Computed values

Q: What does TASK give for interstitial-type H defect near the boundary of non-crystalline ZrO2 on non-crystalline Al2O3 (z = 2.7 Å into a-Al2O3 (z = 0 at interface 1), nearest bonded atoms 1 O at q = +1 and 1 Al at q = -1) (remark: one site in one model; a metastable level in HSE06; the same calculation in HSE06 missed its lab check)?
A: The transition level above valence band of amorphous ZrO2 (0/-1) is 1.91 eV.